First-principles data

B1 N4 P1 Si1 (R3) was studied in PBEsol, where its electron effective mass equals 1.56 m_0.
Pb4Zr3O10 (I4/mmm) was studied in PBEsol, where its electron effective mass equals 0.39 m_0.
Within r2SCAN, C3 N6 Sc2 (C2/m) is found to have an electron effective mass of 0.85 m_0.
Within PBEsol, Li2 Rb1 Sb1 (R-3m) is found to have an electron effective mass of 0.18 m_0.
Within WC, cubic antiperovskite Rb3OBr is found to have an electron effective mass of 0.30 m_0.
Lu2 Mo1 O6 (I-42m) was studied in r2SCAN, where its electron effective mass equals 2.64 m_0.
CsMgSbBr6 (P312) was studied in LDA (remark: doubtful), where its electron effective mass equals 1.06 m_0.
Within LDA, As1 Cs1 Mg2 Na1 Sb1 (Imm2) is found to have an electron effective mass of 0.13 m_0.
Within HISS+SOC, Li1 Lu1 Pd1 Sn1 (F-43m) (remark: doubtful) is found to have an electron effective mass of 0.36 m_0.
Cs2 F4 O2 Os1 (C2/m) was studied in AM05 (remark: doubtful), where its electron effective mass equals 3.99 m_0.
As1 Ba1 H1 Mg1 (P4/nmm) was studied in HSE06, where its electron effective mass equals 0.55 m_0.
I1 Li1 Mg1 Te1 (R3m) was studied in r2SCAN, where its electron effective mass equals 0.23 m_0.
Within PBEsol, Cl1 F2 K1 (P6_3/mmc) is found to have an electron effective mass of 1.27 m_0.
Ag1 O3 S1 V1 Zn1 (P1) was studied in PBEsol+U, where its electron effective mass equals 1.78 m_0.
Within rVV10, Ba2AsPS6 (R3) is found to have an electron effective mass of 0.36 m_0.
Al1 Cu3 O6 Y2 (C2/m) was studied in r2SCAN (remark: doubtful), where its electron effective mass equals 0.96 m_0.
Ag1 Cu1 S4 W1 (I222) was studied in LDA, where its electron effective mass equals 0.62 m_0.
Cl4 In1 K2 Rb1 (P2/m) was studied in MVS, where its electron effective mass equals 0.72 m_0.
Within HSE06, lutetium niobate (LuNbO4) (Cmc2_1) is found to have an electron effective mass of 1.40 m_0.
Al1 As4 Ga1 In4 P2 (P1) was studied in r2SCAN, where its electron effective mass equals 0.07 m_0.
Ba1 Ga2 Te4 (Cccm) was studied in r2SCAN, where its electron effective mass equals 0.27 m_0.
O1 Te2 Zn3 (Cmc2_1) was studied in r2SCAN-L, where its electron effective mass equals 0.12 m_0.
BaTiN2 (P4/nmm) was studied in r2SCAN (remark: doubtful), where its electron effective mass equals 0.31 m_0.
Au1 Cs2 Cu1 O4 (Amm2) was studied in r2SCAN (remark: doubtful), where its electron effective mass equals 2.30 m_0.